1. triclinic HfZrMo2O10 (hafnium zirconium molybdenum oxide) (space group P-1, #2): r2SCAN+D3(BJ) (remark: doubtful: the cell and its end members may not have kept one structure) mixing enthalpy with respect to C2/c ZrMoO5 and C2/c HfMoO5 -0.416 meV/atom